clean a-InGaZnO₄ slab, surface In atom (bonded to 3 O, and to C of the adsorbate; 0.6 Å below the adsorbate-free surface's top heavy atom) beside reacted InEt3 (split into C4H10In (on O) and C2H5 (on In)), adsorbed at an areal density of 0.86/nm² by r2SCAN+rVV10 (remark: one small patch, and a learned potential made the glass; other products may be lower) => distance from In to its nearest bonded O neighbour 2.08 Å, maximum In–O bond length 2.12 Å, surface–adsorbate In–C bond length 2.18 Å
bare TiN(100), reaction [C4H9S]* + MoOF4 → F* + [C4H9S]MoOF3* at a full inhibitor layer of butanethiol (bound by BuSH → C4H9S* + ½ H2; 5.6 per nm²), less one molecule per cell,, 1.78 nm² cell by rev-vdW-DF2//r2SCAN+rVV10 (remark: not checked against measurements; in the adsorbed product the ligand only bridges to the surface; the reference layer relaxed to a lower form) => energy change of reaction from isolated reactants to adsorbed products -1.30 eV
the gas-phase dissociative electron attachment e⁻ + FeS → Fe + S⁻ by ωB97M-V//ωB97X-D3(BJ) (remark: not checked against measurements) => 0 K thermochemical limit for the reaction 0.89 eV
the gas-phase dissociation PH2 → PH + H by ωB97M-V//ωB97X-D3(BJ) (remark: not checked against measurements) => BDE at 0 K 3.30 eV
OH-terminated α-cristobalite SiO₂(101) bearing 4.9 single Si–OH groups per square nanometer, surface O atom (bonded to Si, and to Zr of the adsorbate; 0.1 Å above the adsorbate-free surface's top heavy atom) beside reacted Zr(NEt2)4 (turned into C16H42N4Zr (with H2 from the slab, on O)), adsorbed at an areal density of 0.61/nm² by r2SCAN on r2SCAN+rVV10 geometries (remark: other products may be lower) => net Bader charge of the oxygen atom in the ground state -1.49 e, Bader charge on O in the core-hole state, including the charge of the hole -0.86 e
amorphous In-Ga-Zn oxide (In:Ga:Zn = 1:3:6), Zn atom (bonded to 4 O; 3.29 Å from the defect) at an O vacancy holding one H (charge +1; as H on metal; the missing O was bonded to 1 Ga and 3 Zn; nearest metals Ga at 1.7 Å, Zn at 2.1 Å, Zn at 2.4 Å, Zn at 2.8 Å and Zn at 3.3 Å) by LAK on r2SCAN geometries (remark: such values missed their lab check; a learned potential made the glass) => ⁶⁷Zn C_Q 35.0 MHz
H₂O₂-mediated oxidation of the Si–Si bond of Si(GeH₃)(SiH₃)(OH)-SiH₃ (a molecular model of SiGe) in water, extra explicit H2O: 3, etchant: 1 mol/L, reaction type: multistep oxidation by ωB97M-V/C-PCM//B3LYP-D4 (remark: this method missed its lab check) => G_rel of the reactant complex (RC) at 25 °C, with the infinitely separated reactants set to zero 26.2 kJ/mol, G(adduct intermediate) − G(separated reactants) at 25 °C 78.2 kJ/mol, free energy of the second transition state (formation of the Si-O bond, cleavage of the Si-Si and O-O bonds and 2 hydrogen transfers) with respect to the isolated reactants at 25 °C 113.5 kJ/mol, relative free energy of the product complex (PC) at 25 °C, with the sum of the isolated reactants set to zero -504.3 kJ/mol
2-dimethylaminoethanol adsorbed on hydroxylated α-Al2O3(0001), with 15.3 bridging OH per nm², molecular adsorption, coverage 0.73 nm⁻² by rev-vdW-DF2//r2SCAN+rVV10 (remark: not checked against measurements) => electronic adsorption energy ΔE_ads, exothermic negative -0.97 eV